Simulation summary

Q: What does HSE give for a complex of substitutional La on the Al site and substitutional La on the Al site (La(Al)–La(Al)) in sapphire (alumina) (charge +1, spin 1/2, about C1 symmetry, nucleus: La with 10 O at 2.11 to 3.05 Å, part of the defect, 2.64 Å from the atom with the most spin)?
A: The net spin on the atom (in its Voronoi cell) is -0.004 electrons, the net p spin on the atom (in its PAW sphere) is 0.001 electrons and the net d spin on the atom (in its PAW sphere) is -0.005 electrons.

Q: What does HSE give for substitutional Se on the O site (Se(O)) in m-hafnium oxide (charge -1, spin 1/2, on the O site with 3 Hf at a mean 2.08 Å, about C1 symmetry, nucleus: Hf with 6 O at 2.13 to 2.25 Å and 1 Se at 2.47 Å, with the most spin)?
A: The net spin on the atom (in its Voronoi cell) is 0.342 electrons, the net s spin on the atom (in its PAW sphere) is 0.002 electrons, the net p spin on the atom (in its PAW sphere) is 0.003 electrons and the net d spin on the atom (in its PAW sphere) is 0.308 electrons.

Q: What does r2SCAN on HSE06 geometries give for a complex of substitutional C on the O site and substitutional C on the O site (C(O)–C(O)) in monoclinic zirconia (space group P21/c) (charge +1, spin 1/2, on the O site with 3 Zr at a mean 2.09 Å and the O site with 3 Zr at a mean 2.09 Å, about C1 symmetry, nucleus: Zr with 6 O at 2.04 to 2.29 Å and 1 C at 2.36 Å, 3.27 Å from the atom with the most spin)?
A: The net spin on the atom (in its Voronoi cell) is 0.059 electrons.

Task: estimate the r2SCAN on HSE06 geometries result for Be on a lattice site (Be(Si)) in silicon (charge -1, spin 1/2, about Cs symmetry, nucleus: Si with 1 Be at 2.21 Å and 3 Si at 2.35 to 2.38 Å, 3.64 Å from the atom with the most spin, mean of 2 alike) (remark: probably depends on the cell's size).
Answer: net spin on the atom (in its Voronoi cell) 0.026 electrons